Simulation summary

crystal; case; method; remark; result
Si(CH3)2 adsorbed on W(110); -; optB88-vdW//rev-vdW-DF2; the same calculation in rev-vdW-DF2 missed its lab check; energy of formation from CH4(g), SiH4(g) and H2(g) -0.67 eV
SiClI2 adsorbed on Si-terminated PtSi(011) (axes b < a < c); -; rev-vdW-DF2; "this method missed its lab check; a bond is so stretched that an adsorbate may be little more than its pieces"; formation energy referenced to gas-phase HCl, SiH4, HI and H2 -3.79 eV
cyclo[CCCHCHCH] adsorbed on Al-terminated RuAl(100) precovered with 5.6 Cl per nm²; 1.07 nm² cell; r2SCAN+rVV10//rev-vdW-DF2; "the same calculation in rev-vdW-DF2 missed its lab check on clean surfaces; the layer rearranges into a higher form than its reference, and a lower one may exist; the search may have missed a lower arrangement of the layer"; "formation energy relative to CH4(g) and H2(g) 6.76 eV; adsorption energy penalty vs. the clean surface (positive = weaker binding) 0.40 eV"
interstitial H defect in the near-interface region of model 2 of the SiO2/Si(001) stack; 7.3 Å into the Si from interface 1, bonded to 2 Si at charge +1, bonded to 1 Si at charge -1, Fermi level at the VBM of Si, against H2 molecules; HSE; "one site in one model; not checked against measurements"; "formation energy (q = +1) 0.85 eV; formation energy (q = 0) 1.80 eV"